First-principles data

- YGaSe3 (space group P3m1): mBEEF (remark: doubtful: it includes the strain energy of another functional's geometry) heat of formation -1.29 eV per atom
- RbPS3 (space group Immm, No. 71): SCAN+rVV10 theoretical band gap 2.05 eV
- Sn2NiSrGe (space group I4mm, No. 107): GGA-PBEsol ab-plane ρ × λ 20.63 10⁻¹⁶ Ω m², ρ × λ parallel to the c axis 21.78 10⁻¹⁶ Ω m², Poisson's ratio (Voigt–Reuss–Hill average) 0.286, polycrystalline longitudinal sound velocity 4.159 km/s, polycrystalline transverse sound velocity 2.277 km/s, Debye characteristic temperature from elastic data 269.4 K
- Mg3NBi (space group Pm-3m, No. 221): AM05 conduction-band effective mass 0.20 mₑ
- AlGaMgO4 (space group Imma, No. 74), in the MgInAlO4 lattice: HSE theoretical band gap 4.79 eV
- ZrIn2Cl6 (space group P-3m1, No. 164): MS2 (remark: doubtful: it includes the strain energy of another functional's geometry) heat of formation -1.46 eV per atom
- FePO (space group P21/c, No. 14): GGA-PBEsol minimum optical phonon frequency ω_min at the Γ point (imaginary modes negative) -42.12 cm-1
- ordered La2GeBr1.5Cl0.5 (space group Cm, No. 8): HSE06+D3(BJ) theoretical minimum direct band gap 0.725 eV, orientationally averaged effective hole mass (harmonic average) 0.745 mₑ
- TaRbF6 (space group Fm-3m, No. 225): SevenNet-l3i5 (machine-learned potential) heat of formation -3.30 eV per atom
- PbBaFr2F6 (space group R3, No. 146): HSE mean atomic volume 24.5 Å³/atom
- Nb2CrMn (space group Fm-3m): PET-OMat-S (machine-learned potential) minimum optical phonon frequency ω_min at the Γ point (imaginary modes negative) 228.7 cm-1
- NiY2Si (space group Amm2, No. 38): vdW-DF3-opt2 mean atomic volume 20.9 Å³/atom
- ZrCoF6 (space group R-3, No. 148): GGA-PBEsol (remark: without LO-TO splitting) highest-frequency Γ mode without LO–TO splitting 642 cm-1
- GaCo3Mg2 (space group R-3m, No. 166), under biaxial strain of -1% in the (0001) plane: r²SCAN relative change in the (0001) interplanar spacing 0.409 %
- InHg2CuSe4 (space group I-4, No. 82), under biaxial strain of +1% in the (001) plane: BEEF-vdW (remark: without LO-TO splitting) highest-frequency Γ mode without LO–TO splitting 188 cm-1
- ordered TaCuSiAs0.5P0.5 (space group P4mm, No. 99): AM05 N(E) within ~0.2 eV of EF 0.368 states/eV per atom
- ordered Fe3Sn0.5Ge0.5 (space group P4/mmm, No. 123), in the Fe6AlGe lattice: r²SCAN mean NN distance 2.540 Å, average distance from the Sn site to its 12 nearest neighbors 2.618 Å
- BiIrSr2O6 (space group P-1, No. 2), in the Ba2IrBiO6 lattice: HSE largest on-site spin moment 1.058 Bohr magnetons
- MoZr (space group P4/nmm, No. 129): HSE03 mean atomic volume 18.8 Å³/atom
- Mg3MnSe2Te2 (space group R3m): rSCAN (remark: not the ground state; doubtful: it includes the strain energy of another functional's geometry) heat of formation -1.11 eV per atom
- Sn2Cu2ZrY (space group P-6m2, No. 187): HSE compression modulus 93 GPa
- SbNS2Cl6 (space group Immm, No. 71), P = 1.5 GPa: HSE06+D3 theoretical minimum direct band gap 2.734 eV
- V2Se3 (space group R-3c, No. 167): r²SCAN (remark: not the ground state; doubtful; without LO-TO splitting) highest-frequency Γ mode without LO–TO splitting 306 cm-1
- ordered Ge0.5Si0.5C (space group P-6m2, No. 187), -0.5% axial strain in the [11-20] direction: GFN1-xTB (tight binding) theoretical band gap 2.02 eV